Computed values

1. BaAl2HfO6 (space group R32): r²SCAN mean atomic volume 10.8 Å3/atom
2. C₂TiV (space group P4/mmm): LDA mean atomic volume 9.1 Å3/atom